Calculated properties

crystal, space group, case, theory, surface energy γ [J/m^2]
rhombohedral LaFe2Si(11-20) surface, R3m, 7.8 Å film, PBEsol, 1.9
orthorhombic KO(110) surface, Cmce, 7.2 Å film, r2SCAN+D3(BJ)-ATM, 0.5